Calculated properties

Compound  Space group  Case  Method  Remark  Result
stannite Cu2HgGeS4  I-42m  -1.5% uniaxial strain along [110]  r2SCAN  -  energy relative to the unstrained cell 1.224 meV/atom; uniaxial stress, positive in tension -1.316 GPa
CaAg2In  Fm-3m  -  PET-OMAD-S (machine-learned potential)  without LO-TO splitting  top optical phonon 204 cm⁻¹
CdHgZn6Se8  P3m1  -  r2SCAN  without LO-TO splitting  top optical phonon 243 cm⁻¹
tetragonal Ag1 Ba1 Si1 Zn2  I4mm  lattice fixed to that of BaMg2AgSi  SOGGA  -  density of states within about 0.2 eV of the Fermi level 0.420 states/eV per atom